DFT results

r2SCAN meta-GGA predicts that carbon substituting for oxygen together with added fluorine near the amorphous HfO2/amorphous InGaZnO4 interface (d_int = 3.1 Å (in a-InGaZnO4, from interface #1)) (remark: one site in one model; includes a wider rearrangement of the stack; an unsure charge correction; not checked against measurements) has an energy to release F to an interstitial site 5.0 Å into amorphous InGaZnO4, Fermi level at the VBM of amorphous InGaZnO4 of 0.78 eV, an E_bind (> 0 if bound) relative to interstitial F 5.0 Å into amorphous InGaZnO4, EF at mid-gap (a-InGaZnO4) of 0.78 eV and a binding energy versus interstitial F 5.0 Å into amorphous InGaZnO4, positive if bound, n-type limit with EF at the a-InGaZnO4 CBM of 0.78 eV.
rev-vdW-DF2 gives the reaction iPr-amd* → CH3CH(CH3)NCCH3* + CH3CH(CH3)N* on Al/Cu-terminated η2-CuAl(001) (axes b < c < a) (iPr-amd: N,N'-diisopropylacetamidinate) (remark: this method missed its lab check) an activation barrier relative to the adsorbed reactant of 1.14 eV.